Simulation summary

GW (G₀W₀@PBEsol) predicts that GeS$_2$Se$_2$Si (space group C2) (uniaxial strain ε = +1% along [001]) has a calculated smallest valence-to-conduction band gap at the same k-point of 2.974 eV.